trigonal RbLaPbF6 (P3) / r²SCAN / electron band mass: 1.90 m_0